Simulation summary

| Compound | Space group | System | Method | Interatomic distance of the most elongated Si-In neighbor pair at 38.5% applied shear strain [Å] | Interatomic distance of the most elongated Si-In neighbor pair at 42% applied shear strain [Å] |
|---|---|---|---|---|---|
| silicon (Si) | Fd-3m | periodically ordered alloy containing 1 In_Si per 16 Si lattice sites, neutral Si15In cell of symmetry F-43m, in shear on (111) along [11-2], other stresses relaxed | DFT (r2SCAN) | 2.645 | 2.666 |